DFT results

| Crystal | Symmetry | Case | Functional | Remark | Density of states within about 0.4 eV of the Fermi level [states/eV per atom] |
|---|---|---|---|---|---|
| CaPtAs | P-6m2 | neutral Pt-on-As antisite (site 2 of 2), 36-atom cell | r²SCAN+SOC | doubtful | 0.474 |